| crystal | space group | case | method | remark | result | expt. |
|---|---|---|---|---|---|---|
| Ag₂Ga₂S₃Se | R3m | - | r²SCAN+rVV10 | doubtful: it includes the strain energy of another functional's geometry | heat of formation -0.19 eV/atom | - |
| BSeF | R3m | - | rev-vdW-DF2 | without LO-TO splitting | highest phonon wavenumber at q = 0 (without LO–TO splitting) 1185 cm⁻¹ | - |
| Sn2Si2CGe3 | Amm2 | -1.5% uniaxial strain along [001] | LDA | doubtful: the k-mesh, or the interpolation on it, may be too coarse | average DOS within approximately ±0.2 eV of the Fermi level 0.138 states/eV per atom | - |
| MgLi₂TiSe₄ | I4̄ | - | r²SCAN | - | harmonic mean of the directional hole effective masses 1.222 m_0; largest normal-mode wavenumber at the simulation cell's Brillouin-zone center 349.2 cm⁻¹ | - |
| SC16 GaAs | - | +1.5% biaxial strain in the (111) plane | r²SCAN | - | unit-cell edge length a 7.014 Å; crystal density 5.570 g cm⁻³; avg. NN distance rNN 2.421 Å; shortest Ga–neighbor distance in the first coordination shell 2.413 Å; distance from Ga to its farthest first-shell neighbor 2.542 Å; perpendicular strain ε⊥ along the (111) normal -0.740 % | unstrained GaAs (cubic, F-43m): density = 5307 kg/m³ (single crystal) |
| SbP5 | Cm | - | rev-vdW-DF2 | - | heat of formation 0.07 eV/atom | - |
| InScO₃ | Imma | - | MACE-MPA-0 (machine-learned potential) | - | K0 148 GPa | - |
| paramontroseite VO₂ | - | +3.6% shear strain between [001] and [100] | PET-OMat-S (machine-learned potential) | doubtful: it relaxed to a cell whose proportions differ from the given one's by over 8% | E_strained − E_unstrained 2.146 meV/atom; σ_shear 1.543 GPa | - |
| VNi2 | Cmcm | - | TASK | - | average DOS within approximately ±0.4 eV of the Fermi level 0.746 states/eV per atom; spin polarization ratio near the Fermi energy 8.46 %; maximum local spin moment 0.705 μB | - |
| Co₂TiSi₂ | I4/mmm | on the lattice of Co2HfSi2 | r²SCAN | - | 300 K lattice-scattering resistivity in the basal plane 32.26 micro-ohm cm; c-axis resistivity due to electron-phonon scattering at 300 K 13.67 micro-ohm cm; λep 0.310; average distance an electron travels between collisions at 300 K 5.736 nm | - |
| InAl₅As₆ | C222 | - | HSE06 | doubtful | electron band mass 0.32 m_0 | - |
| Au₉CdIn₂ | P3̄m1 | - | HSE06 | without LO-TO splitting | highest phonon wavenumber at q = 0 (without LO–TO splitting) 135 cm⁻¹ | - |
| KNaTl₂Br₄ | P2/m | - | MACE-MPA-0 (machine-learned potential) | - | heat of formation -1.39 eV/atom | - |
| MgBe₃H₄F₄ | C2 | - | r²SCAN | - | orientationally averaged electronic relative permittivity εr,∞ 2.020; zero-frequency electronic refractive index (directional average) 1.421 | - |
| MoWAl₄ | Cmmm | - | r²SCAN | - | crystal density 7.067 g cm⁻³; avg. NN distance rNN 2.676 Å; unit-cell edge length a 4.555 Å; b-axis length 8.774 Å; c 4.558 Å; average of the 10 shortest interatomic distances from the Al site 2.758 Å | - |
| Nb₂C | P3̄m1 | - | r²SCAN | doubtful | free-carrier plasma energy in the c direction 3.292 eV | - |
| PtAu₂ | C2/m | +2.4% uniaxial strain along [100], other dimensions held | GGA-PBEsol | - | softest optical mode frequency at q = 0 (negative if unstable) 72.50 cm⁻¹ | - |
| Ta₄N₃ | I4/mmm | - | GAM | - | average DOS within approximately ±0.2 eV of the Fermi level 0.336 states/eV per atom | - |
| NaBeAs | P6̄m2 | - | PET-MAD-S 1.6 (machine-learned potential) | - | heat of formation -0.52 eV/atom | - |
| TiSi₃C₄ | Amm2 | +2.25% uniaxial strain along [010] | GFN1-xTB (tight binding) | - | E_strained − E_unstrained 4.384 meV/atom; longitudinal stress in uniaxial tension (+) or compression (−) 5.524 GPa | - |
| Mg₅ZnTeS₂Se₃ | P1 | - | OFR2 | - | heat of formation -1.20 eV/atom | - |
| BaMg₂S₃ | Immm | - | HSE06 | - | calculated band gap 2.85 eV | - |
| SrCrF6 | R-3m | - | GGA-PBEsol | - | average DOS within approximately ±0.2 eV of the Fermi level 0.856 states/eV per atom; spin polarization ratio near the Fermi energy 100 %; maximum local spin moment 1.698 μB | - |
| Na₂InYI₆ | R3 | - | GGA-PBEsol | - | electron band mass 0.88 m_0 | - |